HSE gives triclinic IrPdCa2F8 [P-1, No. 2] a theoretical Eg (direct) of 1.67 eV and a ρ_calc of 4.87 g cm⁻³.